Calculated properties

Ba2LuUO6 [I4/m] was studied in r2SCAN+U, where its electron effective mass for density of states calculations equals 7.4 m0, its effective density of states in the conduction band at 300 K equals 5.1e+20 cm^-3, its separation between the lowest conduction band and the next one of the same spin equals 0.02 eV, its m_dh* equals 36 m0, its effective valence band density of states (300 K) equals 5.3e+21 cm^-3 and its ΔE to next VB (same spin) equals 1.10 eV.
Within r2SCAN, ScTaC [Pmmn, #59] is found to have an electric field gradient V_zz at Sc of 2.69 ×10²¹ V/m², an asymmetry parameter of the electric field gradient at Sc of 0.45, an abs(C_Q) for Sc of 14.3 MHz, a highest nuclear quadrupole resonance frequency of scandium of 3.00 MHz, an electric field gradient V_zz at Ta of -29.6 ×10²¹ V/m² and an asymmetry parameter of the electric field gradient at Ta of 0.13.